Calculated properties

Ga on Hf's site next to W on Hf's site in HfZrO4 (Pc) (polar orthorhombic phase, Hf and Zr in alternate (001) planes, charge 0, spin 1/2, about C1 symmetry, nucleus: Zr with 7 O at 2.06 to 2.27 Å, 3.39 Å from the atom with the most spin) was studied in HSE06 (remark: hardly checked against measurements for such a metal; the isotropic part is numerically unsure by about 3 MHz; the isotropic part lacks core polarization), where its isotropic ⁹¹Zr HFCC equals -8.75 MHz.
Within r2SCAN on HSE06 geometries, a Nb dopant on a Zr site complexed with interstitial F in m-zirconium oxide (charge +1, spin 1/2, about C1 symmetry, nucleus: Zr with 7 O at 2.05 to 2.28 Å, 3.03 Å from the atom with the most spin) (remark: a lower, rearranged state exists; the isotropic part is numerically unsure by about 3 MHz; the isotropic part lacks core polarization; in a test radical the isotropic part was over 25% off the all-electron value) is found to have an isotropic ⁹¹Zr HFCC of 3.81 MHz.